* Y3NiIn2Ga3 (P-62m): r2SCAN interband contribution to ε2 at 0.5 eV 49, interband contribution to ε2 at 0.75 eV 32, interband contribution to ε2 at 1 eV 30, interband contribution to ε2 at 1.25 eV 35, interband contribution to ε2 at 1.5 eV 29, interband contribution to ε2 at 2 eV 19
* PbYbF7 (P21): r2SCAN energy above the convex hull 0.0 meV/atom, cohesive energy per atom 4.21 eV/atom, D_calc 6.30 g/cm^3, ΔHf (incl. SOC) -2.967 eV/atom
* AgReCl6 (C2/m): r²SCAN+rVV10 [101] hole mass 0.95 m_0, hole effective mass along b 5.4 m_0, hole mass 3° off [10−1] 13 m_0
* Mn2(SO4)3 (R-3): r²SCAN+U average Bader charge of Mn 1.90 e, average Bader charge of S 4.10 e, average Bader charge of O -1.34 e
* Fe2AsP (Pmc21): r2SCAN Fe 3d projected DOS at the Fermi level (states/eV per Fe atom) 0.15, As 4s projected DOS at the Fermi level (states/eV per As atom) 0.002, As 4p projected DOS at the Fermi level (states/eV per As atom) 0.020, P 3p projected DOS at the Fermi level (states/eV per P atom) 0.025
* La4NS3Cl3 (P6_3mc): r2SCAN n(La 5d) per atom summed over filled states 1.5, barycentre of the filled part of the La 5d band referenced to the valence band edge Ev -2.58 eV, n(La 4f) per atom summed over filled states 0.2, barycentre of the filled part of the La 4f band referenced to the valence band edge Ev -1.21 eV, n(N 2p) per atom summed over filled states 3.8, barycentre of the filled part of the N 2p band referenced to the valence band edge Ev -0.96 eV
* SrFe2(SO3)4 (P2/m): r²SCAN+U elastic stiffness constant C44 29.9 GPa, elastic stiffness constant C55 36.0 GPa, elastic stiffness constant C66 27.8 GPa, elastic stiffness constant C15 -17.8 GPa, elastic stiffness constant C25 0.8 GPa, elastic stiffness constant C35 13.4 GPa
* AgIn5Te8 (P-42m): r²SCAN+rVV10 average Bader charge of Ag 0.11 e, average Bader charge of In 0.80 e, average Bader charge of Te -0.51 e
* Cr2RuN (R3m): r2SCAN (remark: metallic, and in good metals electrons carry most of the heat) K/G 1.53, compressional wave velocity 6.92 km s⁻¹, transverse sound velocity 4.09 km s⁻¹, vm 4.54 km s⁻¹, TD 609 K, κ_min 1.7 W/m·K
* Mg2RhGe (R3m): r2SCAN average Bader charge of Mg 1.53 e, average Bader charge of Rh -2.03 e, average Bader charge of Ge -1.03 e
* Rh2O3(II): HSE06 calculated band gap 2.54 eV; vs experimental value: Rh2O3 (Rh2O3-I, corundum, R-3c): optical gap = 1.22 eV (indirect, weak transition near 830 nm, reflectance)
* KLiCu2Se2 (P-3m1): r2SCAN average atomic basin volume of potassium from Bader analysis 20.8 Å^3, average atomic basin volume of lithium from Bader analysis 3.7 Å^3, average atomic basin volume of copper from Bader analysis 16.7 Å^3, average atomic basin volume of selenium from Bader analysis 30.5 Å^3